DFT results

Compound & Symmetry & System & Theory & Remark & Result \\
\hline
W$_3$Cr intermetallic & Fm$\bar{3}$m & Ni incorporated on the Cr sublattice, 1 out of 8 & PBEsol & - & density of states within about 0.4 eV of the Fermi level 0.629 states/eV per atom \\
ZrIrGa$_2$ intermetallic & Cmcm & (0 1 0) face, slab thickness = 9.7 Å & HSE12s & - & computed band gap 0.00 eV \\
InGa$_2$B$_2$P$_5$ & R3m & - & r2SCAN & doubtful & mean electron effective mass 0.25 electron masses \\
CoP$_2$O$_7$ & C2 & neutral P vacancy, pure-element reservoirs, 30-atom supercell & r2SCAN & doubtful & formation energy 12.01 eV \\
Ti$_3$AlC$_2$ MAX phase & - & - & r2SCAN & - & density of states within about 0.4 eV of the Fermi level 0.297 states/eV per atom \\
V2MoS6 & C2/m & sheet, 1 layer & HSE12s & - & computed band gap 0.00 eV \\
BaSrW2O8 & I-4m2 & - & HSE06 & - & computed band gap 6.20 eV \\
Ti$_5$C$_3$P$_2$ & R$\bar{3}$m & Si incorporated on the C sublattice (site 1 of 2), 1 out of 12 & r²SCAN-L & doubtful: it includes the strain energy of another functional's geometry & substitution energy 2.81 eV \\
HfTa$_2$NbN$_4$ (hafnium tantalum niobium nitride) & P3m1 & (11$\bar{2}$0) face, slab thickness = 4.5 Å & PET-OMat-S (machine-learned potential) & - & surface energy 2.11 J/m² \\
RbBrF$_6$ & R$\bar{3}$m & (11$\bar{2}$0) face, slab thickness = 11.7 Å & r2SCAN & - & surface energy 0.10 J/m² \\
Nb$_4$Mo$_5$ intermetallic & I4/mmm & Hf incorporated on the Nb sublattice, 1 out of 12 & PET-OMAD-S (machine-learned potential) & - & substitution energy 0.21 eV \\
V$_4$SnC$_2$Se & P$\bar{6}$m2 & (11$\bar{2}$0) face, slab thickness = 7.7 Å & HISS & - & density of states within about 0.2 eV of the Fermi level 0.196 states/eV per atom \\
V$_2$Fe$_5$Pt intermetallic & C222 & - & PBEsol & doubtful & density of states within about 0.4 eV of the Fermi level 1.207 states/eV per atom; spin polarisation near the Fermi level -25.83 %; largest spin moment on one atom 1.930 μB \\
Ir2P3N & P21 & - & TPSS & doubtful: it includes the strain energy of another functional's geometry & energy of mixing from IrN2 and IrP2 in the P21/c structure 125.9 meV/atom \\
SrCaAg2 & - & (110) film, about 11 Å thick & LDA & - & work function 2.00 eV \\
CrNi$_2$Rh intermetallic & P4/mmm & - & WC & - & density of states within about 0.4 eV of the Fermi level 1.278 states/eV per atom; spin polarisation near the Fermi level 50.35 %; largest spin moment on one atom 1.909 μB \\
MoZnInF$_6$ (molybdenum zinc indium fluoride) & P312 & - & LDA & - & mean electron effective mass 0.97 electron masses \\
Cu2In3 & P-3m1 & - & EV93 & - & density of states within about 0.4 eV of the Fermi level 0.348 states/eV per atom \\
VFe2SnPb2 & Amm2 & - & GAM & - & density of states within about 0.4 eV of the Fermi level 0.835 states/eV per atom; spin polarisation near the Fermi level -10.83 %; largest spin moment on one atom 2.674 μB \\
W$_2$Mo$_2$Co intermetallic & Cm & (0 1 0) face, slab thickness = 6.3 Å & HSE06 & - & computed band gap 0.00 eV \\
Os$_3$Pd$_4$ intermetallic & C2/m & - & r2SCAN & - & lattice constant a 8.695 Å; lattice constant b 3.827 Å; lattice constant c 6.143 Å; density 16.35 g/cm³; mean distance to the nearest neighbour 2.638 Å; β of the conventional cell 98.15 ° \\
Ti4Cu2O & Fd-3m & Ge substituting for Cu, 1 in 8 & LDA & doubtful: it includes the strain energy of another functional's geometry & substitution energy -1.23 eV \\
MnPt4PdAs & P4/mmm & neutral Pt-on-Pd antisite, 28-atom cell, from the pure elements & PBEsol & - & formation energy 0.03 eV \\
K$_2$ScTlI$_6$ (potassium scandium thallium iodide) & R3 & Se incorporated on the I sublattice (site 2 of 2), 1 out of 24 & r²SCAN+D3(BJ)-ATM & - & net spin moment of the cell 1 μB; largest spin moment on one atom 0.481 μB \\